## MgRu2Ge2(100) slab [I4/mmm, #139], 4.2 Å thick film
HSE06 hybrid DFT results
workfunction: 4.53 eV